Calculated properties

When the 4H-SiC(10$\bar{1}$0) surface (H-passivated thin film, t = 5.4 Å) is calculated with PW91 (remark: doubtful: it includes the strain energy of another functional's geometry), the excess energy per unit surface area vs. the bulk and free H$_2$ molecules is -0.087 J/m².

When In4AlP2As3 (R3m) is calculated with r2SCAN, the theoretical minimum direct energy gap is 0.490 eV.

We ran r2SCAN on Y$_2$Sc$_4$In$_2$CN$_7$ (No. 43) (well-separated dopants) and found that its pair interaction energy (negative = attractive) is -0.013 eV.

When Sr$_2$ZrTiO$_6$ (No. 99) is calculated with PBEsol, the ΔH$_f$ is -3.32 eV/atom.